Simulation summary

3C-SiC, Co substitutional on Si, 3C polytype, charge -2, spin 3/2, about Td symmetry, nucleus: Co with 4 C at 2.02 Å, part of the defect and with the most spin | HSE06 (remark: transition-metal guests' couplings missed their lab check; the orbital term is left out, and may be large) | ⁵⁹Co isotropic hyperfine parameter a -82.4 MHz | axial part (A∥ − A_iso)/2 of the ⁵⁹Co hyperfine coupling 0.00 MHz